Formula	Symmetry	Theory	Formation enthalpy [eV per atom]
GaK2H5	P4/mmm	N12	0.01
ordered Sc0.5Al0.5N	P-3m1	PET-OMAD-S (machine-learned potential)	-1.67
LuRb3Br6	R-3	PET-OMat-S+D3(BJ) (machine-learned potential)	-2.09
Pb2SnSSeTe	Amm2	r2SCAN+SOC	-0.43
Cu4PdHf	F-43m	SCAN	-0.35
SnFeMn2	F-43m	r2SCAN+rVV10	0.08
GaIn3Sc4Sr4	I4mm	HSE06	-0.41
PtNb2Ta2	Cm	SG4	-0.22